We ran r²SCAN+rVV10 on AsTeCl (space group P3m1, no. 156) and found that its layer strain when freed is 0.0 %, its layer spacing in the crystal is 6.11 Å and its shortest contact between layers is 3.64 Å.

We ran r²SCAN+rVV10 on Tl₂SbOF₅ (space group I4mm, no. 107) and found that its layer strain when freed is 1.4 %, its layer spacing in the crystal is 4.74 Å and its shortest contact between layers is 2.93 Å.

We ran r²SCAN+rVV10 on ZrHTeI (space group R3m) and found that its layer strain when freed is 0.0 %, its layer spacing in the crystal is 7.48 Å and its shortest contact between layers is 4.10 Å.

We ran r²SCAN+rVV10 on Sr₃AsO (space group Cmcm, no. 63) and found that its layer strain when freed is -0.2 %, its layer spacing in the crystal is 12.07 Å and its shortest contact between layers is 4.37 Å.

We ran r²SCAN+rVV10 on Hf₂PS₂ (space group R-3m, no. 166) and found that its layer strain when freed is 0.0 %, its layer spacing in the crystal is 8.91 Å and its shortest contact between layers is 3.63 Å.

When cadmium hydroxychloride (Cd(OH)Cl) (space group P6₃mc, no. 186) is calculated with r²SCAN+rVV10, the layer strain when freed is -0.8 %, the layer spacing in the crystal is 5.04 Å and the shortest contact between layers is 2.65 Å.

When BaSrNiZn (space group R3m) is calculated with r²SCAN+rVV10, the layer strain when freed is 0.3 %, the layer spacing in the crystal is 8.18 Å and the shortest contact between layers is 4.71 Å.

We ran r²SCAN+rVV10 on bismuth tellurochloride (BiTeCl) (space group P6₃mc, no. 186) and found that its layer strain when freed is 0.0 %, its layer spacing in the crystal is 6.31 Å and its shortest contact between layers is 3.80 Å.

We ran r²SCAN+rVV10 on TaNbCS₂ (space group P3m1, no. 156) and found that its layer strain when freed is 0.0 %, its layer spacing in the crystal is 8.63 Å and its shortest contact between layers is 3.58 Å.

We ran r²SCAN+rVV10 on PtSiBi (space group R-3m) and found that its layer strain when freed is -0.9 %, its layer spacing in the crystal is 9.21 Å and its shortest contact between layers is 3.60 Å.

When copper(I) bromide (CuBr) (space group P4/nmm, no. 129) is calculated with r²SCAN+rVV10, the layer strain when freed is -0.8 %, the layer spacing in the crystal is 5.84 Å and the shortest contact between layers is 3.78 Å.

We ran r²SCAN+rVV10 on Ca₃Cu₂Br₈ (calcium copper bromide) (space group C2/m, no. 12) and found that its layer strain when freed is -0.5 %, its layer spacing in the crystal is 6.36 Å and its shortest contact between layers is 3.48 Å.

We ran r²SCAN+rVV10 on Ni₃GeTe₂ (space group P6₃/mmc, no. 194) and found that its layer strain when freed is -0.2 %, its layer spacing in the crystal is 8.24 Å and its shortest contact between layers is 3.84 Å.

We ran r²SCAN+rVV10 on intermetallic Ba₂MgAg (space group R3m, no. 160) and found that its layer strain when freed is 0.0 %, its layer spacing in the crystal is 8.43 Å and its shortest contact between layers is 4.76 Å.

When Y₂P (yttrium phosphide) (space group P-3m1, no. 164) is calculated with r²SCAN+rVV10, the layer strain when freed is -0.9 %, the layer spacing in the crystal is 6.31 Å and the shortest contact between layers is 3.87 Å.

When AlRhCl₆ (aluminum rhodium chloride) (space group C2, no. 5) is calculated with r²SCAN+rVV10, the layer strain when freed is 0.0 %, the layer spacing in the crystal is 5.75 Å and the shortest contact between layers is 3.61 Å.

When NiPtTe₂ (nickel platinum telluride) (space group R3m, no. 160) is calculated with r²SCAN+rVV10, the layer strain when freed is -1.6 %, the layer spacing in the crystal is 6.56 Å and the shortest contact between layers is 3.62 Å.

We ran r²SCAN+rVV10 on NaSn2As2 (space group R-3m) and found that its layer strain when freed is 1.4 %, its layer spacing in the crystal is 9.14 Å and its shortest contact between layers is 3.35 Å.

We ran r²SCAN+rVV10 on La₂PBr₂ (space group P-3m1, no. 164) and found that its layer strain when freed is 0.0 %, its layer spacing in the crystal is 10.04 Å and its shortest contact between layers is 3.90 Å.

We ran r²SCAN+rVV10 on Ca4Se3 (space group R-3m) and found that its layer strain when freed is -0.7 %, its layer spacing in the crystal is 13.53 Å and its shortest contact between layers is 3.99 Å.

We ran r²SCAN+rVV10 on Mg3Si2O5(OH)4 (space group P63cm) and found that its layer strain when freed is 0.3 %, its layer spacing in the crystal is 7.22 Å and its shortest contact between layers is 2.06 Å.

We ran r²SCAN+rVV10 on Sc₂S₂BrCl (space group Pmm2, no. 25) and found that its layer strain when freed is -0.2 %, its layer spacing in the crystal is 7.65 Å and its shortest contact between layers is 3.75 Å.

We ran r²SCAN+rVV10 on MnGe₂Te₄ (space group R-3m, no. 166) and found that its layer strain when freed is 0.0 %, its layer spacing in the crystal is 13.77 Å and its shortest contact between layers is 4.04 Å.

When titanium monoselenide (TiSe) (space group P2₁/m, no. 11) is calculated with r²SCAN+rVV10, the layer strain when freed is 0.0 %, the layer spacing in the crystal is 6.43 Å and the shortest contact between layers is 3.66 Å.

We ran r²SCAN+rVV10 on Ta₃NbSe₂ (tantalum niobium selenide) (space group P4mm, no. 99) and found that its layer strain when freed is 0.0 %, its layer spacing in the crystal is 9.94 Å and its shortest contact between layers is 3.64 Å.

When BiNi₂Se₂ (bismuth nickel selenide) (space group P6₃/mmc, no. 194) is calculated with r²SCAN+rVV10, the layer strain when freed is -0.3 %, the layer spacing in the crystal is 7.60 Å and the shortest contact between layers is 3.50 Å.